Simulation summary

crystal; symmetry; case; functional; remark; result; experiment
alpha-quartz silica; P3221; (0001) face, 9.1 Å film; DFT-PBEsol; -; film thickness t from the outermost nuclear positions 8.180 Å; -
perovskite potassium magnesium fluoride; -; neutral V_Mg center, 40-atom cell; PW91; -; "computed max. energy gap near E_F 7.362 eV; computed ε(lowest unoccupied) − ε(highest occupied) 0.000 eV"; -
Fe3Pd; Cmmm; (010) surface, 6.3 Å film; DFT-PBE; -; "⟨d_NN⟩ 2.504 Å; film thickness t from the outermost nuclear positions 4.567 Å; minimum interatomic distance 2.460 Å"; -
Mg2Si; -; (111) film, about 15 Å thick; HSE06@PBE; -; computed minimum vertical band gap 1.762 eV; -
tetragonal germanium dioxide; -; (1 1 0) face, 15.6 Å film; hybrid DFT (HSE06); -; computed electronic band gap 3.4 eV; bulk GeO2 (rutile, P42/mnm): optical gap 5.35 eV (direct-allowed transition)
hexagonal Mo3S8Ti; P-6m2; neutral Mo_S center (site 2 of 4), 36-atom cell; DFT (LDA); -; mean density of states in a window of roughly ±0.4 eV centred on E_F 0.198 states/eV per atom; -
hexagonal ReSiZr; P-62m; (10-10) face, 12.0 Å film; DFT (r2SCAN); -; work function 4.0 eV; -
HfS6Zr2; -; neutral V_Zr center in a sheet, 27-atom cell, from the pure elements; DFT (r2SCAN); doubtful: it includes the strain energy of another functional's geometry; formation energy 7.9 eV; -
Mg4Sb2O; I4/mmm; -; MACE-MPA-0 (machine-learned potential); -; formation energy -1.0 eV per atom; -
cubic FeMo3; Fm-3m; -; DFT-PBE; -; magnetic moment per atom 0.5 Bohr magnetons per atom; -
orthorhombic MoB4 (molybdenum tetraboride); Immm; (1 1 0) face, 7.6 Å film; DFT-PBEsol; -; work function 5.1 eV; -
wurtzite indium nitride; -; (10-10) face, 9.3 Å film; DFT-PBE; -; surface energy per unit area 1.2 J/m2; -